{"compound": "MnPtO4", "space_group": "I41md", "method": "r2SCAN+U", "slope of Eg versus pressure [meV/GPa]": 17.7, "calculated V(dE_g/dV) [eV]": -4.45, "calculated V(∂Eg^dir/∂V) [eV]": -4.63, "volume dependence of the magnetic moment, ∂ln m/∂ln V": 0.62, "bulk modulus B [GPa]": 251}
{"compound": "SrBiGaO5", "space_group": "C2/c", "method": "DFT-r2SCAN", "slope of Eg versus pressure [meV/GPa]": 70.8, "calculated V(dE_g/dV) [eV]": -6.32, "calculated V(∂Eg^dir/∂V) [eV]": -6.32, "bulk modulus B [GPa]": 89.2}